DFT results

GaSbSe$_5$Sr$_2$ in Cmc2$_1$; r2SCAN+rVV10; F$_{vib}$(50 K): 22 meV/atom; F$_{vib}$(100 K): 16 meV/atom; F$_{vib}$(200 K): -9 meV/atom; F$_{vib}$(298 K): -46 meV/atom; F$_{vib}$(600 K): -204 meV/atom; F$_{vib}$(1000 K): -472 meV/atom
BaCaMgPSb in Cmc2$_1$; r2SCAN+rVV10 (remark: without LO-TO splitting); ω$_{max}$(Γ): 300 1/cm
As$_6$Ca$_5$Ga$_2$ in Pbam; r2SCAN with spin–orbit coupling (remark: The undoped crystal's own electrons and holes change the coefficient by 10 μV/K or more up to 10¹⁹ per cm³ at 600 K and up to 10²⁰ at 900 K, and the second set's often at heavier doping and lower temperature too. Those values, of which some even have their sign reversed, hang on the gap, and on giving electrons and holes the same relaxation time. r2SCAN usually makes a gap too narrow. HSE06 gives these bands a gap of 0.69 eV); intrinsic conductivity per unit relaxation time (σ/τ) at T = 300 K: 0.0027 ×10¹⁸ per Ω m s; intrinsic conductivity per unit relaxation time (σ/τ) at T = 600 K: 0.26 ×10¹⁸ per Ω m s; intrinsic conductivity per unit relaxation time (σ/τ) at T = 900 K: 1.4 ×10¹⁸ per Ω m s
AlCuS$_4$Zn$_2$ in I-42m, electrons; r2SCAN with spin–orbit coupling; thermopower S with 1e+18 carriers/cm³ at 300 K: -301 μV/K; thermopower S with 1e+19 carriers/cm³ at 300 K: -126 μV/K; thermopower S with 1e+20 carriers/cm³ at 300 K: -34 μV/K
AgO$_5$Se$_2$ in C2/c; r2SCAN+rVV10; high-frequency edge of the phonon DOS: 839 1/cm; highest LO phonon frequency at Γ: 839 1/cm; average phonon wavenumber: 339 1/cm; θ$_D$ (from mean phonon frequency): 651 K; max. phononic bandgap width: 176 1/cm; ZPE: 63.1 meV/atom
3R-CCl$_2$Lu$_2$, temp. 300 K; r2SCAN+rVV10; median free path of the heat carriers: 56 nm; median speed of heat-carrying phonons: 2.4 km/s; median lifetime of heat-carrying phonons: 16 ps
Ni$_2$Pt in Cmcm; DFT (PBEsol); λ$_{ep}$ (minority spin): 0.39; λ$_{tr}$ (minority spin): 0.42
CrGaLa$_3$S$_7$ in P6$_3$; r2SCAN meta-GGA; net spin moment: 0.00 μB/atom